First-principles data

Task: estimate the DD-r²SCANH result for Sr₂AlTaO₆ (strontium aluminum tantalate) (space group #225) (with the lattice vectors of Ba₂AlTaO₆).
Answer: calculated band gap 6.15 eV

Task: estimate the GAM result for Ni₂As (space group #225).
Answer: formation energy 0.00 eV per atom